Calculated properties

When an As_Se center in MoWS3Se (space group R3m, no. 160) (-1.5% biaxial strain in the (0001) plane (indexed on the ordered cell), 1 in 4) is calculated with SevenNet-l3i5 (machine-learned potential) (remark: doubtful: it includes the strain energy of another functional's geometry), the substitutional energy is 0.88 eV.
When a N_O center (2-fold site) in sanmartinite (zinc tungstate) (1/16 substitution) is calculated with GGA-PBEsol, the substitutional energy is 4.85 eV.
We ran GGA-PBE on a W_Nb center in Nb2TaC3 (space group P-3m1, no. 164) (1/8 substitution) and found that its substitutional energy is 1.60 eV.
When a Cd_Bi center (3-fold site) in GaInBi2O6 (space group R3, no. 146) (1/6 substitution) is calculated with RPBE+D3 (remark: doubtful: it includes the strain energy of another functional's geometry), the substitutional energy is 0.35 eV.